DFT results

We ran r2SCAN on r2SCAN+rVV10 geometries on intact adsorbed ZnEt2 on pristine α-Al$_2$O$_3$(0001) (areal coverage of 0.73 per square nanometer) (remark: at best metastable, as a reacted form is lower) and found that its adsorbate-induced vacuum level shift relative to the adsorbate-free surface is -0.48 eV.

When a single Cu adatom on Mo(1 ML, pseudomorphic)/W(110) is calculated with PBEsol (remark: not checked against measurements; the added element's arrangement is assumed), the E$_d$ (hopping, easiest direction) is 0.262 eV.